Calculated properties

[HISS+SOC] Ga4NP2Bi [Pmm2]: volume = 20 Å³/atom